DFT results

DFT-r2SCAN predicts that MnFe2Co3 in P-3m1, trigonal has a magnetic moment per atom of 2.33 μB/atom.